Computed values

* rubidium chromium selenide (RbCrSe₂) (space group R3m), (112̄0) slab, 3.8 Å thick: PBEsol magnetic moment 0.75 μB/atom
* intermetallic HfPdCu, slab model of the (110) surface, ~7 Å thick, outermost Cu replaced by Co: HSE06 magnetic moment 0.25 μB/atom
* Cu3Au-type PtNi₃, (311) slab, 5.4 Å thick: HSE06 magnetic moment 0.85 μB/atom
* Ca2CoWO6 (space group Fm-3m): r2SCAN magnetic moment 0.30 μB/atom